When Ga2SeS [P6_3mc, hexagonal] is calculated with PBE+D3(BJ), the atomic volume is 23.0 Å^3/atom.
We ran DFT (PBEsol) on a Br-on-Se substitution in Mg2HgS2Se [P3m1, trigonal] (1 of 4 replaced) and found that its lattice constant a is 4.123 Å, its cell parameter along the c axis is 10.24 Å, its average bond length at the dopant site (4 nearest neighbors) is 2.838 Å and its lattice volume change on a per-atom basis is 2.043 %.